First-principles data

r²SCAN run on Sc₆AgTe₂ (Pnma) finished: product of resistivity and electron mean free path along the least favourable axis = 110 ×10⁻¹⁶ Ω m², spin polarisation of the current = 19 %